formula, space group, case, functional, remark, result
tetragonal RbNa2TaSe4, I-42m, -, r²SCAN+D3(BJ), -, orientationally averaged effective hole mass (harmonic average) 1.071 m0
Ga4AlP3As2, R3m, -, optB88-vdW, -, orientationally averaged effective hole mass (harmonic average) 0.157 m0
tetragonal Ca4CuAg3Te4F4, I-42m, -, r2SCAN, doubtful, orientationally averaged effective hole mass (harmonic average) 0.532 m0
Cs4RhO4, C2/m, -, PBEsol, doubtful, orientationally averaged effective hole mass (harmonic average) 2.383 m0
monoclinic ordered Mg0.375Zn0.625O, Pm, -, mBJ, -, orientationally averaged effective hole mass (harmonic average) 1.305 m0
CaAg2SnS4, I-42m, -, vdW-DF2, -, orientationally averaged effective hole mass (harmonic average) 0.546 m0
tetragonal Cs2PbCl2Br2, I4/mmm, -, PBEsol, -, orientationally averaged effective hole mass (harmonic average) 0.349 m0; modulus of rigidity (Hill average) 6.84 GPa; aggregate Young's modulus Y (VRH) 18.11 GPa; elastic stiffness coefficient c11 42.44 GPa; elastic stiffness coefficient c12 5.38 GPa
rhombohedral InTe, R-3m, "2D slab, 1L", LDA, -, orientationally averaged effective hole mass (harmonic average) 2.859 m0
KCaBiI6, P312, -, PBEsol, doubtful, orientationally averaged effective hole mass (harmonic average) 2.248 m0
trigonal Sn2GeSe3, P3m1, -, r2SCAN, doubtful, orientationally averaged effective hole mass (harmonic average) 0.233 m0
Bi3SbGa2Te9, Cm, -, MS1, doubtful: the gap is so narrow that the bands may be inverted, orientationally averaged effective hole mass (harmonic average) 0.359 m0
Cs2PbCl2At2, I4/mmm, -, PBEsol, -, orientationally averaged effective hole mass (harmonic average) 0.599 m0; modulus of rigidity (Hill average) 5.06 GPa; aggregate Young's modulus Y (VRH) 13.60 GPa; elastic stiffness coefficient c11 38.54 GPa; elastic stiffness coefficient c12 8.39 GPa